Computed values

crystal	system	method	remark	shift in adsorption energy vs. the clean surface (positive if weaker) [eV]
Ru(dmpd) adsorbed on Ru(10-15) precovered with 13.3 O per nm²	1.35 nm² cell, dmpd: 2,4-dimethylpentadienyl	rev-vdW-DF2	this method missed its lab check on clean surfaces; the search may have missed a lower arrangement of the layer; it binds differently on the clean surface	1.97
NH2NH adsorbed on Mo(321) precovered with 2.4 (Cp) per nm²	1.67 nm² cell	optB88-vdW//rev-vdW-DF2	the same calculation in rev-vdW-DF2 missed its lab check on clean surfaces; the layer has a lower arrangement that the search missed; the clean surface's cell may differ in width	0.56
SiH3Cl* on Mo3Si(110) (Si-terminated) with 17.7 Mo per nm² pre-adsorbed	in-plane cell area 1.35 nm²	r2SCAN+rVV10//rev-vdW-DF2	the same calculation in rev-vdW-DF2 missed its lab check on clean surfaces; an adsorbed state may be short-lived; it may split as it lands; it binds differently on the clean surface	0.73
CH3CH2OH adsorbed on Ir(111) precovered with 2.5 Me-amd per nm²	1.61 nm² cell, Me-amd: N,N'-dimethylacetamidinate	r2SCAN+rVV10//rev-vdW-DF2	the same calculation in rev-vdW-DF2 missed its lab check on clean surfaces; the clean surface's cell may differ in width; it binds differently on the clean surface	0.11